formula	system	theory	remark	¹⁷O C_Q [MHz]	quadrupole asymmetry parameter η
low-density amorphous structure of InGaZnO4 at 5.24 grams per cubic centimetre	O atom (neighbours Ga at 1.77 Å (which has 4 O), Zn at 1.96 Å (4 O), Zn at 1.97 Å (4 O); 2.96 Å from the defect) at an O vacancy holding one H (charge +1; as H on metal; the missing O was bonded to 2 Ga and 1 Zn; nearest metals Ga at 1.8 Å, Zn at 2.0 Å, Ga at 2.7 Å, Zn at 3.1 Å and Zn at 3.6 Å)	HSE06 on r²SCAN geometries	such values missed their lab check; a learned potential made the glass; the sign means little, as η is near 1	-4.73	0.95